DFT results

formula & symmetry & system & functional & remark & result \\
\hline
LiZrPtGa(110) surface & F$\bar{4}$3m & film 8.9 angstroms in thickness & HSE & doubtful: it includes the strain energy of another functional's geometry & surface energy per unit area 1.8 J/m^2 \\
Nb$_2$Co$_7$(001) surface & C2/m & film 5.8 angstroms in thickness & HSE03 & - & magnetic moment 1.5 μB per atom \\
TaMnNi$_6$ & P4/mmm & - & LDA & - & theoretical VBM–CBM gap 0.0 eV \\
RbSO₂H & C2/m & substitutional F on the O site (site 2 of 3), 1 in 16 & SCAN0 & - & theoretical energy gap between occupied and unoccupied states 3.385 eV; net magnetic moment of the simulation cell (spin only) 1 μB; highest spin magnetic moment among all atomic sites 0.240 μB \\